At the DFT (LDA) level, indium(II) sulfide (InS) (Pm-3m) shows a calculated band gap of 0.00 eV. Measurements on InS (β, orthorhombic, Pnnm) find a band gap of 2.07 eV (indirect).
According to PBEsol+SOC, MgCs2SiTeSe3 (Cm) has a hole mass (harmonic mean over directions) of 0.540 m_e.
At the DFT-PBEsol level, Ta2MoSi5C8 (R3m) shows a formation energy of 0.07 eV/atom.
At the PBEsol+DMFT level, ZrTaMo4 (Cmmm) (applied [010]–[001] shear of +3.6%) shows a largest lasting moment of a d shell in the paramagnet of 0.007 μB, a largest instantaneous moment of a d shell of 1.749 μB and a mass enhancement of the quasiparticles of 1.062.